First-principles data

Within LAK on r2SCAN geometries, a Zn atom (bonded to 4 O at 1.92 to 2.12 Å) in low-density amorphous InGaZnO4 (4.75 g/cm³) (quenched, defect-free, sample ID 4) (remark: such values missed their lab check; a learned potential made the glass) is found to have a C_Q (e²qQ/h) of ⁶⁷Zn of 33.1 MHz. The reaction O-H* + Ru(EtCp)(dmpd) → O-Ru(EtCp)* + Hdmpd (Ru(EtCp)(dmpd) = (2,4-dimethylpentadienyl)(ethylcyclopentadienyl)ruthenium) at a full inhibitor layer of (dimethylamino)trimethylsilane (bound by SiMe3(NMe2) + H* → SiC3H9* + C2H7N; 2.8 per nm²) on amorphous SiO2 with 4.1 OH/nm² (1.45 nm² surface unit cell) was studied in optB88-vdW//r2SCAN+rVV10 (remark: not checked against measurements; one patch of a glass that a learned potential made; the slab has a lower form), where its reaction energy with the products still adsorbed, referenced to the separated reactants equals 1.24 eV and its reaction energy between isolated reactants and isolated products equals 1.26 eV.